Calculated properties

| compound | symmetry | case | functional | remark | result |
|---|---|---|---|---|---|
| orthorhombic ScAgHfTe4 | Imma | - | PBEsol | - | volume 30 Å³/atom |
| WPd2Pt | I4/mmm | +1.5% biaxial strain in the (001) plane | PBEsol+DMFT | - | maximum PM-phase persistent d-shell moment 0.011 Bohr magnetons; largest instantaneous d-shell magnetic moment 0.794 Bohr magnetons; quasi-particle mass in units of the bare band mass 1.011 |
| Lu4Si3GeO14 | R-3m | - | MS-B86bl | - | strong-absorption edge at α = 10 × 10⁴ cm⁻¹ 6.029 eV; reflectivity R(λ = 589 nm) 11.64 %; real refractive index (589 nm) 2.035; k at 589 nm 0.000; real refractive index (193 nm) 2.754; k at 193 nm 0.482 |
| rhombohedral In2Ga3As3Sb2 | R3m | fixed In2Ga3P3Sb2 cell | r2SCAN | - | avg. NN distance r_NN 2.510 Å; average nearest-neighbor distance at the 4-coordinate As site 2.513 Å |
| C5H5NSe3 | P-1 | - | r²SCAN+D3(BJ) | - | frequency of the lowest Γ-point optical mode (negative values denote imaginary frequencies) 24.56 cm⁻¹ |
| C5H5Cl3Zr | P21/m | at 1.5 GPa | HSE06+D3 | - | calculated smallest direct gap 4.618 eV |
| tetragonal MoWIr4Al2 | P4/mmm | - | PET-OMat-S (machine-learned potential) | without LO-TO splitting | ω_max(Γ) 363 cm⁻¹ |
| tetragonal Ta5Nb4 | I4/mmm | ε_[001] = +3%, uniaxial | r2SCAN | - | lattice parameter along the a axis 9.812 Å; unit-cell edge length c 3.404 Å; crystal density 12.94 g/cc; avg. NN distance r_NN 2.861 Å; shortest center-to-vertex distance in the Nb coordination polyhedron 2.846 Å; longest Nb–X distance (X = first-shell neighbor) 2.884 Å |
| hexagonal WMo2Se4Te2 | P-6m2 | - | PBEsol | doubtful: it includes the strain energy of another functional's geometry | ΔE_f -0.5 eV/atom |
| tetragonal CsKAl2Pb2 | P4mm | - | HSE06 | - | calculated bandgap 0.0 eV |
| orthorhombic LuGeNO2 | Imma | - | HSE06 | - | effective mass of electrons 0.71 mₑ |
| orthorhombic GaAlPAs | Pmm2 | +0.75% biaxial strain parallel to (100) | QSGW | - | calculated bandgap 2.1 eV |
| cubic WMnFeGa | P-43m | - | HSE06 | - | calculated bandgap 0.4 eV |
| orthorhombic C3H20N4O10 | Fmm2 | under 3 GPa pressure | PBEsol+D3 | - | calculated smallest direct gap 5.538 eV |
| orthorhombic Y3Pt4As4 | Immm | - | MN12-L | - | density of electronic states g(E) within roughly 0.4 eV on either side of the Fermi level 0.336 states/eV per atom |
| rhombohedral PdCu2Zn2 | R-3m | - | HSE06 | - | volume 13 Å³/atom |